Task: estimate the PBEsol result for O diffusion along the Σ13 (510)[001] symmetric tilt grain boundary in bcc Mo (remark: the same calculation in r2SCAN missed its lab check).
Answer: ΔE_sub of O relative to the most stable O state there 1.03 eV and E(O_i) − E(most stable O state there) 0.00 eV

Q: What does r2SCAN+rVV10 give for Gd-substituted wurtzite GaN (33.3% cation-site substitution) ((0001) thin film under +2% biaxial strain, one quasirandom Ga32Gd16N48 supercell)?
A: The mean in-plane Born effective charge of Ga (plane normal to c) is 2.76 e, the mean Z*_zz of Ga (z ∥ c) is 2.80 e, the mean in-plane Born effective charge of Gd (plane normal to c) is 3.17 e, the mean Z*_zz of Gd (z ∥ c) is 3.55 e, the mean in-plane Born effective charge of N (plane normal to c) is -2.90 e and the mean Z*_zz of N (z ∥ c) is -3.05 e.

Q: What does DD-RSH-CAM give for the Ge_S defect in 2H-moly disulfide?
A: The most positive stable charge is 0.00 e and the lowest stable charge state is -2 e.

Task: estimate the RPBE on rescaled rev-vdW-DF2 geometries result for Sn in place of one Rh atom 1.8 Å below the Rh(100) surface (remark: the same calculation in rev-vdW-DF2 missed its lab check on pure metals).
Answer: impurity formation energy E_form for Sn in place of Rh, relative to the elemental solids α-Sn and Rh -0.57 eV and energy of segregation from the corresponding site 3.7 Å deep to this site (negative if favorable) -0.11 eV

Q: What does PBEsol give for substitutional Cl (Cl_Zr) in the off-centre configuration in ZrAl [#63] (remark: not checked against measurements)?
A: The formation energy relative to the most stable Cl site in the extreme Zr-rich limit, where a native defect has zero formation energy is 2.88 eV, the formation energy relative to the most stable Cl site in the extreme Al-rich limit, where a native defect has zero formation energy is 0.62 eV and the formation energy relative to the most stable Cl site, at the midpoint of the chemical potential range is 1.75 eV.

Task: estimate the r2SCAN result for an O atom (bonded to 3 In; 3.23 Å from the defect) at an O vacancy holding one H (charge +1; as H on metal; the missing O was bonded to 2 In and 1 Ga; nearest metals Ga at 2.0 Å, In at 2.1 Å, In at 2.7 Å, Ga at 3.0 Å and Zn at 3.3 Å) in low-density a-InGaZnO4 (ρ = 5.53 g/cm³) (remark: not checked against measurements; a learned potential made the glass; without the cell's charged background, about 0.2 eV higher per unit of positive charge; with the core hole its sign may differ).
Answer: O 1s binding energy shift in the initial-state approximation, relative to the O mean in the pristine film -0.69 eV and initial-state oxygen 1s core-electron binding energy minus that of the same atom without the defect 0.08 eV

Task: estimate the rev-vdW-DF2 result for surface-bound NH on the (111) facet of copper (supercell area of 0.9 nm²) (remark: at best metastable in rev-vdW-DF2; lies above a mixture of thinner and denser layers in rev-vdW-DF2; may be far too high, as forms that rebuild the surface were set aside).
Answer: WF at 12.2 per nm² 3.17 eV and adsorbate Bader charge, averaged over the adlayer, at 12.2 adsorbates/nm² -0.63 e

Task: estimate the r2SCAN result for a Ga atom (with a share of the trapped electrons; neighbours O at 1.82, 1.88 and 1.93 Å; nearest metal Ga at 2.35 Å; 4.18 Å from the defect) at interstitial H (charge -1; as a hydroxyl; nearest metals Zn at 2.3 Å, Zn at 2.4 Å, Ga at 2.4 Å, Zn at 2.7 Å and Zn at 2.9 Å) in amorphous oxide with a metal composition of In:Ga:Zn = 1:3:6 (remark: a learned potential made the glass; metals trap two of the electrons, and in HSE06 such forms are almost never as stable as charge +1).
Answer: increase in s-electron count within the atomic sphere relative to the same atom without the defect 0.08